Computed values

r2SCAN+rVV10 predicts that a Rh-on-Ga substitution in GaSb (gallium antimonide) has a Rh–Sb nearest-neighbour bond length for charge 0 of 2.52 Å, a Rh displacement from the ideal lattice site, charge state 0 of 0.21 Å, a Rh–Sb nearest-neighbour bond length for charge -1 of 2.52 Å and a Rh displacement from the ideal lattice site, charge state -1 of 0.15 Å.